r2SCAN+D3(BJ)-ATM predicts that Cd₂ZrO₄ in Pbam, no. 55 (remark: doubtful) has a hole mass (harmonic mean over directions) of 1.179 m_e.
r²SCAN predicts that K₅AuIBr₃ in Cm, no. 8 has a hole mass (harmonic mean over directions) of 3.398 m_e, a highest zone-centre vibration of the computed cell of 134.4 cm⁻¹ and an energy of mixing from K5AuI4 and K5AuBr4 in the C2/m structure of 4.068 meV/atom.
PBEsol+D3 predicts that Mg₂AlBiO₆ in R3, no. 146 has a hole mass (harmonic mean over directions) of 1.943 m_e.
GGA-PBEsol gives Cs3NbSeTe3 in R3m a hole mass (harmonic mean over directions) of 1.127 m_e, an elastic constant C11 of 14.03 GPa, an elastic constant C12 of 9.04 GPa, an elastic constant C13 of 8.68 GPa and an elastic constant C33 of 21.55 GPa.
r²SCAN predicts that KRb₃SeSO₆ in P3m1, no. 156 (remark: doubtful) has a hole mass (harmonic mean over directions) of 6.011 m_e.
r²SCAN gives Pb5Se4Te in R-3m (remark: doubtful) a hole mass (harmonic mean over directions) of 0.138 m_e.
AM05 predicts that rock-salt SrO (P = 12 GPa) (remark: doubtful) has a hole mass (harmonic mean over directions) of 0.953 m_e.
r²SCAN gives LiAgAl₂Te₄ in I4̄2m, no. 121 (remark: doubtful) a hole mass (harmonic mean over directions) of 0.440 m_e.
GGA-PBEsol predicts that LiNbO3-type MgSiO₃ has a hole mass (harmonic mean over directions) of 1.759 m_e, a shear modulus (Hill average) of 149.3 GPa, a Young's modulus (Hill average) of 369.3 GPa, an elastic constant C11 of 475.3 GPa and an elastic constant C12 of 158.7 GPa. Experimentally, MgSiO3 (perovskite, Pnma) has a shear modulus of 184.2 GPa (298 K, Voigt-Reuss-Hill average). Experimentally, MgSiO3 (phase not stated) has a Young's modulus of 90 GPa (ceramic).
r2SCAN+D3(BJ) predicts that MgThI₄Br₂ in C2/m, no. 12 has a hole mass (harmonic mean over directions) of 1.694 m_e, a highest zone-centre vibration of the computed cell of 270.5 cm⁻¹ and an energy of mixing from MgThI6 and MgThBr6 in the P-31m structure of 1.755 meV/atom.
LDA gives InGa₂AlAsSb₃ in Cm, no. 8 a hole mass (harmonic mean over directions) of 0.060 m_e, a shear modulus (Hill average) of 32.46 GPa, a Young's modulus (Hill average) of 81.86 GPa, a highest zone-centre vibration of the computed cell of 339.6 cm⁻¹, a Poisson's ratio (Hill average) of 0.261 and a Vickers hardness (empirical estimate) of 4.902 GPa.
r2SCAN+D3(BJ) predicts that Sc3AuO6 in P-1 has a hole mass (harmonic mean over directions) of 1.761 m_e.
r²SCAN predicts that Cs2ThI2Br4 in C2/m (remark: doubtful) has a hole mass (harmonic mean over directions) of 2.126 m_e.
optPBE-vdW gives Cs2ScInBr6 in R-3 (remark: doubtful) a hole mass (harmonic mean over directions) of 0.733 m_e.
r²SCAN gives MgCdZn₂S₄ in Cm, no. 8 a hole mass (harmonic mean over directions) of 0.494 m_e, a highest zone-centre vibration of the computed cell of 353.8 cm⁻¹ and an energy of mixing from CdZnS2 and MgZnS2 in the Cm structure of 1.063 meV/atom.
r2SCAN+D3(BJ)-ATM gives Sr₆S₅Se in C2/m, no. 12 a hole mass (harmonic mean over directions) of 0.546 m_e.
GGA-PBEsol predicts that MgNb2O6 in C2/m (remark: doubtful) has a hole mass (harmonic mean over directions) of 2.566 m_e.
r2SCAN+D4 predicts that Sr₃BAsO₃ in P6₃/mmc, no. 194 (remark: doubtful) has a hole mass (harmonic mean over directions) of 1.131 m_e.
GGA-PBEsol gives NaAlSe₂O₈ in C2/m, no. 12 (remark: doubtful) a hole mass (harmonic mean over directions) of 1.943 m_e.
GGA-PBEsol predicts that CsRb₂Na₃P₂ in R3̄m, no. 166 (remark: doubtful) has a hole mass (harmonic mean over directions) of 1.325 m_e.
r²SCAN gives Cd₄HgTe₅ in R3m, no. 160 a hole mass (harmonic mean over directions) of 0.151 m_e.
r²SCAN predicts that SnGe3S2Se2 in R3m (remark: doubtful: it relaxed to a cell whose proportions differ from the given one's by over 8%) has a hole mass (harmonic mean over directions) of 0.355 m_e, a shear modulus (Hill average) of 18.02 GPa, a Young's modulus (Hill average) of 44.71 GPa, an elastic constant C11 of 88.73 GPa and an elastic constant C12 of 27.96 GPa.
HSEsol gives Sr4GeSe5 in I4 (remark: doubtful) a hole mass (harmonic mean over directions) of 1.289 m_e.
r²SCAN gives Rb₂Mg₂SbBi in P4mm, no. 99 a hole mass (harmonic mean over directions) of 0.483 m_e.